DFT results

When NaPb$_2$O$_6$I (P2$_1$/c, #14) is calculated with DFT-HSE06, the lattice constant a is 6.073 Å, the lattice constant b is 5.690 Å and the lattice constant c is 10.19 Å.
We ran DFT-r2SCAN on scandium vanadate (C2/c, #15) and found that its lattice constant a is 6.875 Å, its lattice constant b is 10.63 Å and its lattice constant c is 4.863 Å.
We ran DFT-r2SCAN on Ta$_2$CoSi$_2$ (C2/m, #12) and found that its lattice constant a is 9.603 Å, its lattice constant b is 3.660 Å and its lattice constant c is 9.021 Å.
When lanthanum replacing yttrium in MgYSc$_4$ (P4/mmm, #123) (1 in 4) is calculated with DFT-r2SCAN, the lattice constant a is 3.402 Å, the lattice constant c is 13.45 Å, the mean distance from the doped site to its 12 nearest neighbours is 3.437 Å and the change in volume per atom is 0.436 %.
We ran DFT-r2SCAN on Ba$_3$LaAu$_4$ (P4/mmm, #123) and found that its lattice constant a is 3.921 Å and its lattice constant c is 15.86 Å.
We ran DFT-PBEsol on Rh substituting for Ni (site 1 of 2) in SrNi4O8 (R-3m) (1 in 8) and found that its lattice constant a is 5.706 Å, its lattice constant c is 17.56 Å, its mean distance from the doped site to its 6 nearest neighbours is 1.979 Å and its change in volume per atom is 1.870 %.
When PdIn (C2/m, #12) is calculated with DFT-r2SCAN, the lattice constant a is 13.15 Å, the lattice constant b is 4.424 Å, the lattice constant c is 7.586 Å, the density is 9.837 g/cm³, the mean distance to the nearest neighbour is 2.723 Å and the β of the conventional cell is 122.2 °.
When Mo substituting for Ti in C49 TiSi2 (Cmcm) (25% Mo) is calculated with DFT-r2SCAN, the lattice constant a is 3.510 Å, the lattice constant b is 13.49 Å, the lattice constant c is 3.566 Å, the mean distance from the doped site to its 10 nearest neighbours is 2.660 Å and the change in volume per atom is -0.678 %.